amorphous mixed oxide of indium, gallium and zinc in the atomic proportions 2:1:2, O atom (bonded to 2 In and 1 Ga; 3.08 Å from the defect) at an O vacancy holding two H (charge 0; as two H on metals; the missing O was bonded to 1 In, 1 Ga and 1 Zn; nearest metals Ga at 1.7 Å, Zn at 2.1 Å, In at 2.2 Å, Zn at 3.4 Å and Ga at 3.5 Å) by LAK on r2SCAN geometries (remark: such values missed their lab check; a learned potential made the glass) => C_Q (e²qQ/h) of ¹⁷O 4.04 MHz